Computed values

Cd4SeSPo2 [Ama2]
functional: PET-MAD-S 1.6 (machine-learned potential)
bulk modulus: 43 GPa

CdOsF6 [R-3]
functional: r²SCAN
remark: doubtful: the average over energy may be far from the value at the Fermi level itself, and can even change the other way
density of states within about 0.2 eV of the Fermi level: 0.613 states/eV per atom